1. Ce3ZrO8 in C2/m: MACE-MPA-0+D3(BJ) (machine-learned potential) heat of formation -3.64 eV per atom
2. Ga₅InN₆ in P3m1, (0001) biaxial strain, ε∥ = +1%, ε⊥ = 0: HSE06@PBE theoretical direct band gap 1.903 eV